DFT (r2SCAN) predicts that TiWO4 (P21/c) has a net magnetic moment μ of 0.00 μB per atom.

DFT (r2SCAN) gives Nb2Fe3Al (P63/mmc) a formation enthalpy of -0.20 eV per atom.

DD-r²SCANH with spin-orbit coupling predicts that TeO3 (Fddd) has an excess of the smallest direct bandgap over the fundamental bandgap at the DD-r2SCANH level of 0.03 eV.

r²SCAN+rVV10 gives TcCCl7 (P-1) a cell volume per atom of 23.5 Å3/atom.

DFT (r2SCAN) gives Ca2PdAs (Amm2) a cell volume per atom of 24.1 Å3/atom.

DFT (r2SCAN) predicts that ZrIn (P4/mmm) has a shear modulus of elasticity of 55 GPa and a Young's modulus of 140 GPa.

G0W0@r²SCAN, before the exciton predicts that tetragonal BaTiO3 has a calculated G0W0 band gap without excitonic effects of 3.51 eV.

DFT (r2SCAN) gives SbO(AsO4) (C2/c) a theoretical density of 4.89 g cm⁻³, an energy above the convex hull of competing phases of 9 meV/atom and an atomization energy per atom of 4.18 eV per atom.

r²SCAN+rVV10 predicts that Sc3Se3S (Pm-3m) has a formation enthalpy of -1.94 eV per atom.

DFT (r2SCAN) gives GaVO4 (I-4) a theoretical density of 2.64 g cm⁻³, an energy above the convex hull of competing phases of 40 meV/atom and an atomization energy per atom of 5.41 eV per atom.

r²SCAN+rVV10 predicts that SbSiSe4 (C2/m) has a theoretical density of 4.67 g cm⁻³, an energy above the convex hull of competing phases of 57 meV/atom and an atomization energy per atom of 3.39 eV per atom.

DFT (r2SCAN) predicts that Sr2ZnO2(SeO4) (P212121) has a theoretical density of 4.31 g cm⁻³, an energy above the convex hull of competing phases of 60 meV/atom and an atomization energy per atom of 4.45 eV per atom.